Calculated properties

Ti3MoSi3Ge (Pmm2), at a (001) biaxial strain of -2.4%, indices referred to the ordered structure's axes by r²SCAN → DOS near EF (about ±0.4 eV) 0.562 states/eV per atom
CdZn4S4Se (R3m) by PBEsol → atomic volume 20.8 Å³/atom
MoSeS (C2/m) by PBE+D3(BJ) → directionally averaged hole effective mass (harmonic mean) 0.834 m_0
Ta2O5 (Cmmm), N substituting for O (site 1 of 3), site fraction 1/20 by PBE → total spin moment per cell 1 Bohr magnetons, maximum site-projected spin moment 0.568 Bohr magnetons
MgCuAl2(001) surface (Cmcm), film thickness 10.7 Å by r²SCAN → vacuum work function 4.29 eV
Pd2Ni5(100) surface (C2/m), film thickness 12.5 Å by MEAM (force field) → E_surf 1.75 J/m²
NbVC(11-20) surface (P3m1), film thickness 7.6 Å by PBE → ⟨dNN⟩ 2.031 angstrom, slab thickness d between the centres of the outermost atoms 6.030 angstrom, smallest interatomic separation 1.956 angstrom
InGaSe2 (C2/m) by PET-OMat-S+D3(BJ) (machine-learned potential) (remark: without LO-TO splitting) → ω_max(Γ) 253 1/cm
PtNiGeSi(010) surface (P21/m), film thickness 7.2 Å by PBE → E_surf 1.38 J/m²
In6P3Sb2As (Cm), (010) surface, 19.5 Å film by PBEsol → ionisation energy 4.69 eV
M-YTaO4 (C2/c), Ca substituting for Y, site fraction 1/4 by r²SCAN+rVV10 → total spin moment per cell 0.935 Bohr magnetons, maximum site-projected spin moment 0.120 Bohr magnetons
Al4As3F3 (Cm) by PBE → lowest optical-branch frequency at the BZ center (negative for an imaginary mode) -80.17 1/cm, mean clamped-ion dielectric constant 6.519, mean long-wavelength refractive index 2.553
BiSb3SeTe5 (Cm), 2D sheet, 1-layer slab by PBE+D3(BJ) → electron affinity (EA) 4.28 eV
InSb-I(110) surface, film thickness 9.1 Å by HSE06 → ionisation energy 4.92 eV [experiment: ionisation energy 4.77 eV (single crystal, (110) face, 300 K, p-type, 5e14 cm-3, photoelectric emission)]
Ta2AsP(11-20) surface (P-6m2), film thickness 8.3 Å by revPBE → vacuum work function 3.99 eV
Ta2NbVO10 (Pm) by PBEsol → ΔHf -2.68 eV per atom